Simulation summary

Crystal  Case  Method  Remark  Result
elementary step Mo(NH2)Br4* → Mo(NH2)Br3* + Br* on β-Mo2N(001) (Mo/N termination)  -  rev-vdW-DF2  -  length of the breaking Mo-Br bond in the transition state 3.04 Å; rigid-slab imaginary frequency at the first-order saddle point, given as a positive number 33 cm⁻¹; net atomic Bader charges summed over the adsorbate in the transition state -1.25 e; ZPE correction to Ea,fwd -0.01 eV
elementary step MoBr4* → MoBr3* + Br* on N-covered Mo(110) with 8.0 preadsorbed N atoms per nm²  A = 1.12 nm²  rev-vdW-DF2  the saddle has no imaginary mode on a rigid slab; the layer rearranges into a higher form than its reference, and a lower one may exist  length of the breaking Mo-Br bond in the transition state 3.57 Å; net atomic Bader charges summed over the adsorbate in the transition state -0.41 e; ZPE correction to Ea,fwd -0.01 eV
elementary step MoBr4* + * → MoBr3* + Br* on Mo3Si(110) with Si termination  -  rev-vdW-DF2  it probably has a faster way to split  length of the breaking Mo-Br bond in the transition state 2.91 Å; rigid-slab imaginary frequency at the first-order saddle point, given as a positive number 20 cm⁻¹; net atomic Bader charges summed over the adsorbate in the transition state -1.18 e; ZPE correction to Ea,fwd -0.01 eV